| Formula | System | Theory | Remark | Result |
|---|---|---|---|---|
| TaBr<sub>5</sub> + Si<sub>2</sub>H<sub>6</sub> → TaHBr<sub>4</sub> + SiH<sub>3</sub>SiH<sub>2</sub>Br (gas-phase ligand exchange) | - | ωB97M-V//ωB97X-D3(BJ) | not checked against measurements | enthalpy change of the reaction at 298 K 22.4 kJ mol⁻¹; ΔG<sub>rxn</sub> (100 °C, 1 bar) 11.4 kJ mol⁻¹; ΔG<sub>rxn</sub> (200 °C, 1 bar) 8.5 kJ mol⁻¹; ΔG<sub>rxn</sub> (300 °C, 1 bar) 5.7 kJ mol⁻¹; ΔG<sub>rxn</sub> (400 °C, 1 bar) 2.8 kJ mol⁻¹ |
| gas-phase reaction AlH3(NMe3) + NH3 → AlH2(NH2)(NMe3) + H2 | - | CCSD(T)//PBE0-D3(BJ) | not checked against measurements | reaction enthalpy ΔH<sub>r</sub> at T = 298 K -68.4 kJ mol⁻¹ |
| RhF<sub>6</sub> + AlH<sub>3</sub> → RhHF<sub>5</sub> + AlH<sub>2</sub>F (gas-phase ligand exchange) | - | CCSD(T)//ωB97X-D3(BJ) | not checked against measurements; a large T1 diagnostic; a species has a lower, rearranged form | enthalpy change of the reaction at 298 K -236.4 kJ mol⁻¹ |
| gas-phase reaction Al(dmap)Cl2 → Al(dmap)Cl + Cl | dmap: 1-dimethylamino-2-propoxide | rev-vdW-DF2//PBE0-D3(BJ) | not checked against measurements | reaction enthalpy Δ<sub>r</sub>H at T = 298 K 502.9 kJ mol⁻¹ |
| gas-phase reaction SnH3(NEtMe) → SnH2 + HNEtMe | - | r2SCAN-D4//PBE0-D3(BJ) | not checked against measurements | reaction enthalpy ΔH<sub>r</sub> at T = 298 K 71.9 kJ mol⁻¹ |
| the gas-phase reaction CH3N(CH3)CH2C(CH3)O → CH3N(CH2)CH3 + CH3CO | - | CCSD(T)//PBE0-D3(BJ) | not checked against measurements | reaction enthalpy Δ<sub>r</sub>H at T = 298 K 310.5 kJ mol⁻¹ |
| the gas-phase reaction NbH3Cp2 → NbH2(cyclo[CCHCHCHCH])Cp + H2 | - | RPBE//PBE0-D3(BJ) | not checked against measurements | reaction enthalpy Δ<sub>r</sub>H at T = 298 K 216.3 kJ mol⁻¹ |
| gas-phase reaction BiH2(vinyl) → BiH3 + C2H2 | - | CCSD(T)//PBE0-D3(BJ) | not checked against measurements | reaction enthalpy ΔH<sub>r</sub> at T = 298 K 140.6 kJ mol⁻¹ |